Simulation summary

r²SCAN gives Pt3Y7 in #186 a volume of 26.9 Å³/atom.

r2SCAN+U gives MoCrSiO6 in #102 (at 300 K) a median mean free path Λ of thermal energy carriers of 120 nm, a κ-weighted median phonon speed of 4.7 km/s and a median lifetime of heat-carrying phonons of 24 ps.

r²SCAN predicts that Cs2PbN2O6Cl2 in #141 has a root mean square atomic displacement (Cl, ∥ c, 298 K) of 0.185 angstrom, a r.m.s. amplitude of thermal vibration of Cl transverse to the c-axis at T = 298 K of 0.178 angstrom, a root mean square atomic displacement (O, ∥ c, 298 K) of 0.180 angstrom and a r.m.s. amplitude of thermal vibration of O transverse to the c-axis at T = 298 K of 0.183 angstrom.

r²SCAN predicts that Al2Ga2Ca in #139 has a ħω_ph at 50% of cumulative ρ(77 K) of 11 meV.